Simulation summary

According to B2GP-PLYP-D3(BJ)//ωB97X-D3(BJ), gaseous InCl2(NC4H8) (name: dichloro(pyrrolidino)indium) (remark: not checked against measurements) has a vertical IP of 8.52 eV, a vertical electron affinity (VEA) of 0.47 eV, an adiabatic electron affinity of 1.81 eV and a negative-ion vertical detachment energy of 2.59 eV.